Zn8S3Se4Te [No. 6] was studied in HSE06, where its calculated maximum gap around the Fermi energy equals 1.873 eV and its calculated highest occupied to lowest unoccupied eigenvalue gap equals 1.873 eV.
Ni7CoSi2Ge2 [No. 6] was studied in PBEsol+DMFT, where its highest long-lived on-site d-electron moment in the paramagnetic (PM) phase equals 0.159 Bohr magnetons and its maximum instantaneous local moment of a d shell equals 1.392 Bohr magnetons.
Within r²SCAN, the (100) surface of tetragonal TlS [I4/mcm] (3.8 Å film) is found to have an ionization energy of 5.71 eV.
A manganese substitutional on titanium (site 1 of 3) in Al2NbTi3N2 [No. 156] (substituted fraction x = 1/12) was studied in N12 (remark: doubtful), where its net spin magnetisation per cell equals 2.129 Bohr magnetons.
Nb4Cu8Al3Ga [I4/mmm] was studied in PET-OMAD-S (machine-learned potential), where its Hill shear modulus equals 51.75 GPa, its Young's modulus (Voigt–Reuss–Hill average) equals 138.4 GPa, its maximum zone-centre phonon frequency ω_max of the modelled cell equals 364.8 cm⁻¹, its ΔH_mix relative to NbCu2Al (P4/mmm) and NbCu2Ga (P4/mmm) equals -0.036 meV atom⁻¹, its Poisson's ratio from the Hill-averaged bulk and shear moduli equals 0.337 and its longitudinal wave velocity of the polycrystalline aggregate equals 5.181 km/s.
Within LDA, a sheet of TaCoTe2 [P21/c] (2 layers) is found to have a N(E) within ~0.2 eV of EF of 0.626 states/eV per atom.
CPb3 [No. 59] was studied in r²SCAN, where its N(E) within ~0.4 eV of EF equals 0.426 states/eV per atom.
Al3RuSc2(10-10) surface [No. 194] (thickness t = 4.6 Å) was studied in r2SCAN+SOC, where its N(E) within ~0.2 eV of EF equals 0.702 states/eV per atom.
HgCu2SiS3Se(010) surface [No. 8] (thickness t = 15.5 Å) was studied in WC (remark: doubtful: it includes the strain energy of another functional's geometry), where its specific surface energy equals 0.49 J m⁻².
A neutral Zr-on-Fe antisite in HfZrMnFe [F-43m] (32-atom cell) was studied in HSE06, where its N(E) within ~0.4 eV of EF equals 0.393 states/eV per atom, its spin polarisation near the Fermi level equals -2.19 %, its net spin magnetisation per cell equals 1.214 Bohr magnetons and its largest on-site spin moment equals 0.728 Bohr magnetons.
The (110) surface of IrIn2 [Fm-3m] (11.2 Å film) was studied in HSE06, where its workfunction equals 4.31 eV.
Within PBEsol, K3OBr(100) surface [No. 127] (thickness t = 18.2 Å) is found to have an ionization energy of 1.62 eV.
Ga5In3Se8 [No. 156] was studied in HSE06+D3(BJ), where its calculated maximum gap around the Fermi energy equals 1.359 eV and its calculated highest occupied to lowest unoccupied eigenvalue gap equals 1.359 eV.
A (110)-oriented film of AlPdZr2 (thickness: approx. 11 Å) was studied in PBEsol, where its N(E) within ~0.2 eV of EF equals 0.798 states/eV per atom.
The (110) surface of LaYInGa [F-43m] (10.5 Å film) was studied in r2SCAN+SOC, where its workfunction equals 3.20 eV.
YSr2O3 [No. 12] was studied in PBEsol, where its V/N equals 15.4 Å3/atom.